Formula, Space group, System, Functional, Remark, Result
intermetallic Y5Ag2In, "I4/mcm, No. 140", "neutral O at an interstitial site, supercell size: 32 atoms", HSE, -, average DOS within approximately ±0.4 eV of the Fermi level 0.875 states/eV per atom
intermetallic Ta6Mo, -, "(10-11) slab, approx. thickness: 8 Å, orientation: {653} (parent cubic basis), substitution: V for outermost Ta", HSE12s, doubtful: this k-mesh is coarse for a metal, WF 4.09 eV
Cu1 Gd1 O1 Se1, "P4/nmm, No. 129", -, DD-r2SCANH, -, calculated widest gap in the density of states around EF 2.606 eV; calculated electronic gap between occupied and empty levels 2.606 eV; largest atomic spin magnetic moment 6.932 Bohr magnetons
intermetallic W3TaMo2Al2, "Pmm2, No. 25", -, HSEsol, -, cell volume per atom 15.2 Å3/atom
HfIrCoIn, Imm2, -, r2SCAN+rVV10, -, average DOS within approximately ±0.4 eV of the Fermi level 0.321 states/eV per atom; degree of spin polarisation around EF 58.00 %; largest atomic spin magnetic moment 1.381 Bohr magnetons
In3Ga4As2Sb5, P1, "neutral As vacancy (next to 3 Ga and 1 In), 28-atom cell", r²SCAN, -, mean outward relaxation of the nearest neighbours around the defect -0.204 Å; maximum host-atom displacement Δr_max 1.157 Å
stannite Cu2ZnGeS4, "I-42m, No. 121", "Re replacing Zn, 1 in every 5 substituted", MS0, doubtful, net spin magnetic moment per cell 0.986 Bohr magnetons
Rb3Na2AuSb2, R-3m, "(10-10) surface, 8.3 Å film", HISS, doubtful: it includes the strain energy of another functional's geometry, surface energy 0.47 J/m²
MgPt4PdSb, P4/mmm, "neutral Pt vacancy, 28-atom cell, from the pure elements", AM05, doubtful: it includes the strain energy of another functional's geometry, ΔEf 1.57 eV
Al2 As5 B2 Ga2 P1, "C2, No. 5", -, vdW-DF2, doubtful: it includes the strain energy of another functional's geometry, heat of formation -0.11 eV per atom
cesium lead tin telluride Cs2PbSn2Te4, "C2/m, No. 12", -, optPBE-vdW, -, calculated smallest direct gap 0.858 eV
Hf5C4N, C2/m, "Zr substituting for Hf (site 1 of 3), 1 in 15", SCAN+rVV10, doubtful: it includes the strain energy of another functional's geometry, ΔE_sub 0.13 eV
Br6 Cd1 Sb1 Tl1 (11-20), "P312, No. 149", 14.3 Å thick layer, HSE, -, electron affinity (EA) 3.32 eV
hafnium tantalum molybdenum silicide Hf2TaMoSi2, "Pmn21, No. 31", "(100) facet, 3.5 Å thick layer", LDA, -, average DOS within approximately ±0.2 eV of the Fermi level 0.916 states/eV per atom
YCo2Zn, R3m, -, GGA-PBEsol, -, lowest zone-center optical phonon frequency (negative if imaginary) 114.9 cm^-1
Ge2As2Te5, P-3m1, "Bi substituting for As, 1 in 8", HSE, doubtful: it includes the strain energy of another functional's geometry, ΔE_sub -0.56 eV